| Crystal | Space group | System | Theory | Result |
|---|---|---|---|---|
| In₂GaP₂As (010) | Cm | 4.1 Å film | r²SCAN+D3(BJ)-ATM | calculated minimum direct band gap 2.070 eV |
| CsAlSe₂ (110) | Ama2 | 13.8 Å film | N12-SX | calculated minimum direct band gap 3.389 eV |
| Bi₂PoSe₂ | R3m | two-dimensional structure, 1 layer | HISS | calculated minimum direct band gap 1.521 eV; hole eff. mass (directional harmonic avg.) 0.403 m_e |
| Na₄InBr₅ (100) | I4/m | 9.6 Å film | sX-LDA | calculated minimum direct band gap 3.609 eV |
| ZrPbO₄ (110) | I4₁md | 9.8 Å film | DFT (PBEsol) | calculated minimum direct band gap 1.212 eV |
| La₂PdNiSb₂ (112̄0) | P6̄m2 | 6.7 Å film | hybrid DFT (HSE06) | calculated minimum direct band gap 0.624 eV |
| InGa3Al2N6 | C2 | (100) surface, 4.8 Å film | HISS+SOC | calculated minimum direct band gap 3.067 eV |
| Ra₂PbTeO₆ (110) | Fm3̄m | 9.2 Å film | DFT (r2SCAN) | calculated minimum direct band gap 1.361 eV |